1. cadmium metatantalate (#44): r2SCAN (remark: doubtful) me* 0.78 mₑ